First-principles data

compound, symmetry, method, volume [A^3/atom]
intermetallic Mg6Pd, "I4/mmm, no. 139", PBE, 21